Simulation summary

r2SCAN run on IrO2 (space group No. 136), nitrogen trapped by the oxygen vacancy, N next to 3 Ir and 1 O finished: smallest ħω of the three localized N modes in a rigid host lattice = 66 meV, N vibrational energy ħω (middle of three modes, frozen host lattice) = 86 meV, highest N vibrational frequency ħω in the rigid-lattice approximation = 103 meV